DFT results

compound; system; functional; remark; change in electron barrier height, ΔΦ_B,n (positive = higher EWF) [eV]
La_Hf in a stack of (010)-oriented m-HfO2 between (001)-oriented TiN electrodes with an O excess of 7.5 nm⁻²; 7-fold O-coordinated site in m-HfO2, 3.0 Å from the electrode's outermost plane at interface 1, 9.4×10¹³ cm⁻²; HSE; "one site in one model; includes another atom's leaving its site; includes a wider rearrangement of the stack; only its sign was checked against measurements"; 0.26